Crystal; Symmetry; System; Functional; Result
Ca2Y; I4/mmm, No. 139; start: r²SCAN; G0W0@r²SCAN; "lifetime of electrons at 2 eV by G0W0 2.6 fs; inelastic mean free path of electrons at 2 eV by G0W0 0.8 nm; lifetime of holes at 2 eV by G0W0 1.3 fs; inelastic mean free path of holes at 2 eV by G0W0 0.9 nm; inelastic mean free path of electrons at 5 eV by G0W0 0.3 nm"
Sr4SnTe5; R-3m, No. 166; -; r²SCAN+rVV10; volume 36.1 Å³/atom
SbBrCl2; Pnma; -; HSE06+D3; net moment 0.00 μB/atom
Sb12SiO20; I-4, No. 82; -; hybrid DFT (HSE06); "theoretical least direct gap 4.11 eV; density 4.43 g/cm³; energy above competing phases 47 meV/atom"
Hf2ZrO6; I4_1/amd, No. 141; -; r²SCAN0; static permittivity 12.1
orthorhombic SnSe; Pnma, No. 62; -; AMSET without the carriers' screening of phonons (r²SCAN's bands fitted to HSE06's, with spin-orbit coupling); "mobility of electrons at 600 K by AMSET 97 cm²/(V s); peak power factor with electrons at 600 K by AMSET 26.1 μW/(cm K²); Seebeck coefficient with 10¹⁹ electrons per cm³ at 600 K by AMSET -274 μV/K; peak figure of merit with electrons at 600 K for an assumed lattice 0.59; mobility of electrons at 600 K by AMSET along the second-best axis 115 cm²/(V s); rate at which polar phonons scatter electrons in the pure crystal at 600 K 73.6 per ps"
Sc3C4; P2/c, No. 13; -; DFT (r2SCAN); volume 11.9 Å³/atom
B2CS; I-42d, No. 122; -; DFT (r2SCAN); "lattice thermal conductivity in its best direction at 300 K by the Boltzmann equation in r2SCAN 146.69 W/(m K); mean lattice thermal conductivity with one isotope of each element at 300 K by the Boltzmann equation in r2SCAN 156.17 W/(m K); share of the heat-carrying phonons' scattering that is by four-phonon collisions at 300 K by the Boltzmann equation in r2SCAN 1.0 %; free path beyond which half of the heat is carried at 300 K by the Boltzmann equation in r2SCAN 160.8 nm; lattice thermal conductivity along a at 300 K by the Boltzmann equation in r2SCAN 131.39 W/(m K); lattice thermal conductivity along b at 300 K by the Boltzmann equation in r2SCAN 131.39 W/(m K)"